DFT results

| formula | case | theory | average net Bader charge of 4 phosphorus atoms at a distance of 2.4 Å from the defect centre [e] | average net Bader charge of 12 indium atoms at a distance of 4.2 Å from the defect centre [e] |
|---|---|---|---|---|
| indium phosphide | Ta-on-In substitution, charge +2 | r²SCAN | -0.95 | 0.83 |